At the r2SCAN level, NiPt3Si2 (P-62m) shows a bulk modulus K of 227 GPa.

According to r2SCAN+rVV10, ScCr₂O₃Cl₃ (Pmmn) has a bulk modulus K of 44 GPa.

At the r2SCAN+U level, Li₂NiSnO₄ (P2/m) shows a bulk modulus K of 118 GPa.

At the r2SCAN level, YPd₆Tl (Fm3̄m) shows a bulk modulus K of 142 GPa.